DFT results

NiPtCl6 (nickel platinum chloride) (space group P-31c) was studied in r2SCAN+U+rVV10, where its mean atomic volume equals 22.1 Å³/atom.
intermetallic Pd4Pt3Sn (space group C2/m) was studied in DFT-r2SCAN, where its mean atomic volume equals 15.6 Å³/atom.
Ba3U2PuO9 (barium uranium plutonium oxide) (space group Cm) was studied in r2SCAN+U, where its mean atomic volume equals 17.4 Å³/atom.
Within DFT-r2SCAN, intermetallic PdAg2Au9 (space group P4/mmm) is found to have a mean atomic volume of 17.2 Å³/atom.